First-principles data

According to r2SCAN+SOC, SrRu2O6 (P63/mcm) has a magnetic anisotropy constant of 3.29 MJ/m³ and a magnetic anisotropy energy of 1.3 meV per magnetic atom. At the DFT (r2SCAN) level, NiPt3 (Cmmm) shows a states at the Fermi level of 0.88 per eV per atom. According to r2SCAN+rVV10, K2PbZn2Se4 (C2/m) has an electrons per atom (filled shells, K 3p) of 6.0, a band centre from the valence band top (filled shells, K 3p) of -14.17 eV, an electrons per atom (filled shells, Pb 6s) of 2.0, a band centre from the valence band top (filled shells, Pb 6s) of -7.13 eV, an electrons per atom (filled shells, Pb 6p) of 1.7 and an electrons per atom (filled shells, Zn 3d) of 10. At the r2SCAN+U+rVV10 shifted to the HSE06 gap level, (H3O)2LiTiF6 (C2/m) shows an onset of direct absorption at 1 per μm of 7.94 eV, a theoretical onset above band gap of 4.39 eV, an onset of direct absorption at 10 per μm of 8.18 eV, a direct absorption at 589 nm of 0.00 per μm and an efficiency of an ideal solar cell 0.5 μm thick by direct absorption of 0.0 %.